Computed values

Task: estimate the vdW-DF-cx result for rhombohedral IrAlTa$_3$Zr$_3$ in R32, #155 (2 + 2 superlattice) (remark: doubtful: it includes the strain energy of another functional's geometry).
Answer: E$_f$ -0.3 eV atom⁻¹

Q: What does LAK give for trigonal ordered Ta$_{0.5}$Nb$_{0.5}$Ir$_3$ in P$\bar{3}$m1, #164 (2 + 2 superlattice) (remark: doubtful: it includes the strain energy of another functional's geometry)?
A: The E$_f$ is -0.7 eV atom⁻¹.

Task: estimate the LDA result for WV2Re2Al in Imm2 (1 + 1 superlattice) (remark: doubtful: it includes the strain energy of another functional's geometry).
Answer: E$_f$ -0.1 eV atom⁻¹

Task: estimate the GGA-PBEsol result for tetragonal PdNiB in P4/nbm, #125 (2 + 2 superlattice).
Answer: E$_f$ -0.2 eV atom⁻¹

Q: What does PET-OMat-S (machine-learned potential) give for orthorhombic PtNbSi in Pnma, #62?
A: The E$_f$ is -0.8 eV atom⁻¹.

Task: estimate the GGA-PBEsol result for tetragonal PtRuFe in I4mm, #107 (remark: not the ground state).
Answer: E$_f$ 0.0 eV atom⁻¹

Task: estimate the LDA result for rhombohedral GaAg$_3$Ca$_2$ in R$\bar{3}$m, #166 (remark: doubtful: it includes the strain energy of another functional's geometry).
Answer: E$_f$ -0.4 eV atom⁻¹

Task: estimate the r²SCAN result for orthorhombic Pt$_2$YbAs$_2$ in Fmmm, #69.
Answer: E$_f$ -0.8 eV atom⁻¹

Q: What does r²SCAN give for IrPtSi2 in Pmc21 (3 + 3 superlattice)?
A: The E$_f$ is -0.8 eV atom⁻¹.

Task: estimate the MACE-MPA-0 (machine-learned potential) result for MnCdSe2 in P-3m1 (1 + 1 superlattice).
Answer: E$_f$ -0.4 eV atom⁻¹

Q: What does r²SCAN give for rhombohedral MgCd$_3$Se$_2$S$_2$ in R3m, #160 (2 + 2 superlattice)?
A: The E$_f$ is -1.0 eV atom⁻¹.

Task: estimate the HSE result for orthorhombic CdPb$_2$Se$_3$ in Immm, #71.
Answer: E$_f$ -0.6 eV atom⁻¹